Calculated properties

As2 C2 Hf3 V1 in P3m1; PBEsol; average DOS within approximately ±0.4 eV of the Fermi level 0.438 states/eV per atom
Si1 Ti2 in P-62m; WC; average DOS within approximately ±0.4 eV of the Fermi level 0.738 states/eV per atom
filled skutterudite LaRu4As12 in Im-3, point defect Pb_As, 1/24 substitution; HSE06; average DOS within approximately ±0.4 eV of the Fermi level 0.221 states/eV per atom
Co5 Ru1 Ta2 in Cmmm, point defect Nb_Ta, 1/8 substitution; OFR2; average DOS within approximately ±0.4 eV of the Fermi level 1.035 states/eV per atom
A15 V3Au, point defect Sb_Au, Sb doping level: 25%; optB88-vdW; average DOS within approximately ±0.4 eV of the Fermi level 1.241 states/eV per atom
Mo1 N6 W5 in P3m1, point defect V_W[0] (site 5 of 5), 48-atom supercell; optPBE-vdW; average DOS within approximately ±0.4 eV of the Fermi level 0.613 states/eV per atom
Ga1 Rh4 Sc2 Zn1 in P4/mmm, point defect Sc_Ga[0], 32-atom supercell; BEEF-vdW; average DOS within approximately ±0.4 eV of the Fermi level 0.321 states/eV per atom
Ba5 Ca1 Mg4 in P4/mmm, point defect Ag_Mg (site 2 of 2), 1/16 substitution; r²SCAN; average DOS within approximately ±0.4 eV of the Fermi level 1.017 states/eV per atom
Ag3 Au12 Cu1 in P4/mmm, point defect Cu_Ag[0] (site 1 of 2), 32-atom supercell; PBEsol; average DOS within approximately ±0.4 eV of the Fermi level 0.291 states/eV per atom
In3 Te3 Y10 in P-62m, point defect In_Te[0], 32-atom supercell; AM05; average DOS within approximately ±0.4 eV of the Fermi level 0.885 states/eV per atom
SrCo2Ga3 in Cmcm; PBEsol; average DOS within approximately ±0.4 eV of the Fermi level 0.729 states/eV per atom
Au5 Sb2 Sn2 in C2/m, point defect V_Sn[0], 27-atom supercell; GAM; average DOS within approximately ±0.4 eV of the Fermi level 0.398 states/eV per atom
P1 Sc2 Te2, point defect Cl_Te in a sheet, Cl doping level: 12.5%; LDA; average DOS within approximately ±0.4 eV of the Fermi level 0.446 states/eV per atom
C3 Nb2 V2 in R3m, point defect W_Nb (6-fold site), 1/8 substitution; HSE06; average DOS within approximately ±0.4 eV of the Fermi level 0.338 states/eV per atom
Ge9 Sn5 in Cm, point defect V_Sn[0] (site 2 of 5), 42-atom supercell; r²SCAN; average DOS within approximately ±0.4 eV of the Fermi level 0.209 states/eV per atom
C1 F2 Ti2 in P-3m1, point defect V_C[0], 35-atom supercell; HSE06+D3(BJ); average DOS within approximately ±0.4 eV of the Fermi level 0.342 states/eV per atom
Ti2AlC MAX phase in P63/mmc, Pb substituting for Ti, 1 in 16; HISS; average DOS within approximately ±0.4 eV of the Fermi level 0.259 states/eV per atom
Ca1 Mg5 Sc4 in P4/mmm, point defect Ca_Mg[0] (site 3 of 3), 40-atom supercell; PBEsol; average DOS within approximately ±0.4 eV of the Fermi level 1.089 states/eV per atom
PdAl in P213, V substituting for Pd, 6.25% V; LDA; average DOS within approximately ±0.4 eV of the Fermi level 0.315 states/eV per atom; spin polarization near EF 15.74 %; M_tot per cell 2.621 μB; maximum spin magnetic moment on a single atom 2.024 μB
Ta6WMo5 in C2/m, Ti substituting for Mo (site 3 of 3), 1 in 10; HSE12s; average DOS within approximately ±0.4 eV of the Fermi level 0.675 states/eV per atom
ZrCd in P4/nmm, neutral Cd-on-Zr antisite, 36-atom cell; MS-B86bl; average DOS within approximately ±0.4 eV of the Fermi level 0.706 states/eV per atom
Au1 Y2 Zn1 in Fm-3m, point defect Zn_Au[0], 32-atom supercell; SG4; average DOS within approximately ±0.4 eV of the Fermi level 0.783 states/eV per atom
Ga2 Hf1 Ti2 in P4/mbm, point defect Hg_Ga, Hg doping level: 6.25%; HSE06 (remark: doubtful: the cells may differ in a second way, such as a distortion that only some of them made, so their differences needn't come from the stated change); average DOS within approximately ±0.4 eV of the Fermi level 0.675 states/eV per atom
In3 Sc1 Zr2 in Cmmm; rev-vdW-DF2; average DOS within approximately ±0.4 eV of the Fermi level 0.826 states/eV per atom